Calculated properties

Ni-doped monoclinic ZrO₂ (P21/c) with Ni on 6.25% of cation sites and charge-compensating vacancies on 3.12% of O sites, zero pressure, one Zr₃₀Ni₂O₆₂ SQS
functional: r2SCAN+rVV10
mean Ni charge state from Bader partitioning, positive for electron loss: 1.30 e
mean Zr charge state from Bader partitioning, positive for electron loss: 2.68 e
mean O charge state from Bader partitioning, positive for electron loss: -1.34 e